At the LAK + Landauer transport level, the Σ15 (5-12)[11-2] symmetric tilt grain boundary in bcc W (remark: the same calculation in r2SCAN missed its lab check) shows a specific resistance of 1.50 fΩ m², a mean electron reflection probability of 53.0 % and a Landauer conductance per area of 0.3544 ×10¹⁵ S/m².

At the hybrid DFT (HSE06) level, substitutional F at the O site in a-InGaZnO with In:Ga:Zn = 10:1:1 (mean over 3 sites with 3 In around the replaced O) (remark: a learned potential made the glass; not checked against measurements; the sites that gave a value needn't be typical) shows a reaction energy of filling the O vacancy (negative if favourable) (from ½F2, charge 0 when empty and +1 when filled, Fermi level at the conduction band minimum) of -4.55 eV.

According to PBEsol ΔSCF on r²SCAN geometries, a carbon–boron defect pair (C_i–B_Si) in 4H-carborundum (4H polytype, charge +1, on the Si site with 4 C at 1.88 to 1.89 Å, atom: B with 3 C at 1.46 to 1.57 Å, part of the defect) (remark: such values missed their lab check, which had only other elements) has a core-level B 1s binding-energy shift (relative to B on Si's site at charge -1) of 0.57 eV.

At the HSE06 on r²SCAN geometries level, an O atom (bonded to 1 Ga and 3 Zn; 2.69 Å from the defect) at interstitial H (charge +1; as a hydroxyl; nearest metals Zn at 2.4 Å, Zn at 2.5 Å, In at 2.5 Å, Zn at 2.5 Å and Ga at 2.6 Å) in amorphous multicomponent oxide with In, Ga and Zn cations in a mole ratio of 5:1:6 (remark: such values missed their lab check; a learned potential made the glass) shows a quadrupole coupling C_Q of ¹⁷O of -2.91 MHz.

At the transition-state theory on optB88-vdW//r²SCAN+rVV10 (no better than guessing on published processes) level, the initial uptake of tris(dimethylamino)silane after the inhibitor (dimethylamino)trimethylsilane (100 Pa; a layer with a one-molecule gap in each cell wherever it stays) on clean Cu(111) compared with amorphous SiO2 with an OH density of 4.1 nm⁻² (p_precursor = 10 Pa) (remark: r2SCAN+rVV10 missed its lab check on sticking probabilities; first steps on ideal surfaces, not a film's selectivity; one patch of a glass that a learned potential made; the slab has a lower form; this approach missed its lab check on selectivity; uptake on Cu(111) may be too high; uptake on SiO2 is rough) shows a log10 of the uptake rate on Cu(111) over that on SiO2 (150 °C) of 7.9 and a log10 of the uptake rate on Cu(111) over that on SiO2 (250 °C) of 7.2.

At the transition-state theory on ωB97M-V//r²SCAN+rVV10 level, H2 adsorbed on a full inhibitor layer of HCOOH (bound by HCOOH + OH* → CHO2* + H2O; 1.4 per nm²) on methyl-functionalized amorphous SiO2 (model of SiOCH) with 2.8 Si-CH3/nm² and 1.4 OH/nm² (1.45 nm² supercell) (remark: r2SCAN+rVV10 missed its lab check on layers' densities and losses; one patch of a glass that a learned potential made; the slab may have a lower form) shows a Arrhenius activation energy of molecular desorption (250 °C) of 0.00 eV, a log10 of the rate constant of molecular desorption in s⁻¹ (150 °C) of 12.0, a log10 of the rate constant of molecular desorption in s⁻¹ (250 °C) of 12.1, a log10 of the rate constant of molecular desorption in s⁻¹ (350 °C) of 12.1 and a log10 of the rate constant of molecular desorption in s⁻¹ (450 °C) of 12.0.

At the rev-vdW-DF2 level, the fragmentation of adsorbed Al(CH3CH(CH2)CH3)3 into surface-bound Al(CH3CH(CH2)CH3)2 and CH3CH(CH2)CH3 species on the (111) face of Al3Sc terminated by aluminum and scandium shows a Al-C distance in the transition state (breaking bond) of 2.71 Å, a magnitude of the transition state's imaginary frequency (rigid slab) of 78 cm-1, a net Bader charge on the adsorbate in the transition state of -0.97 e and a zero-point correction to the forward barrier of 0.01 eV.

At the HSE06 on r²SCAN geometries level, a Zn atom (bonded to 4 O; 2.92 Å from the defect) at interstitial H (charge +1; as a hydroxyl; nearest metals Zn at 2.5 Å, Zn at 2.7 Å, In at 2.7 Å, Zn at 2.7 Å and Ga at 2.8 Å) in amorphous multicomponent oxide with In, Ga and Zn cations in a mole ratio of 1:3:6 (remark: such values missed their lab check; a learned potential made the glass; includes a lasting rearrangement of the glass) shows a quadrupole coupling C_Q of ⁶⁷Zn of 21.8 MHz.

At the harmonic transition-state theory on rev-vdW-DF2 level, cyclo[CH2CH2CH2CH2CH2CH2](ads) → cyclo[CH2CH2CH2CH2CH2CH](ads) + H(ads) over Si-terminated Mo3Si (110) (remark: this method missed its lab check on barriers; the barrier may be too low, as DFT didn't follow the whole path) shows a log10 of the forward rate constant in s⁻¹ (200 °C) of 0.1, a log10 of the forward rate constant in s⁻¹ (300 °C) of 2.2, a log10 of the forward rate constant in s⁻¹ (400 °C) of 3.7, a log10 of the backward rate constant in s⁻¹ (300 °C, per site at unit coverages) of 4.1 and a log10 of the reaction probability per collision from the gas (300 °C) of -9.0.

According to RPBE ΔSCF on r²SCAN+rVV10 geometries, a C atom (bonded to 3 H and N; one of 2 alike) of intact adsorbed HNMe2 on Ru(0001), with a quarter layer of O in hcp hollows (2×2) (coverage 0.99 per nm²) (remark: not checked against measurements) has a core-level C 1s binding-energy shift (relative to C bonded to 3 H and N in gaseous HNMe2, after adding the adsorbate-free surface's work function) of -0.86 eV.

According to DFT (r2SCAN), a Ga atom (bonded to 4 O at 1.85 to 1.89 Å) (the lower in coupling of 2 such) in amorphous indium-gallium oxide (1:5 In:Ga) (non-defective cell, melt-quench realization 2) (remark: such values missed their lab check; a learned potential made the glass) has a quadrupole coupling C_Q of ⁷¹Ga of 11.8 MHz and a field-gradient asymmetry η of 0.83.

At the DFT (r2SCAN) level, an O atom (bonded to 2 In, 1 Ga and 1 Zn; to 2 In and 1 Ga without the defect; 3.04 Å from the defect) at an O vacancy holding two H (charge 0; as two H on metals; the missing O was bonded to 2 In, 1 Ga and 1 Zn; nearest metals Zn at 1.9 Å, Ga at 2.1 Å, In at 2.5 Å, In at 3.1 Å and In at 3.6 Å) in amorphous In-Ga-Zn oxide (In:Ga:Zn = 3:2:1) (remark: such values missed their lab check; a learned potential made the glass) shows a quadrupole coupling C_Q of ¹⁷O of 3.66 MHz and a field-gradient asymmetry η of 0.27.